When a surface Mo atom (bonded to 2 O and 10 Mo, and to O of the adsorbate; 1.1 Å below the adsorbate-free surface's top heavy atom) beside intact adsorbed AlMe2(OiPr) on 0.5 ML O(3-fold hollow)/Mo(110)-(2×1) (coverage 0.89 per nm²) is calculated with RPBE ΔSCF on r²SCAN+rVV10 geometries (remark: its lab check passed, but had no case like this; at best metastable, as a reacted form is lower), the Mo 3d5/2 core-level binding energy relative to E_F (calibrated against one experimental peak) is 228.33 eV and the Mo 3d5/2 CLS relative to the substrate component is 0.43 eV.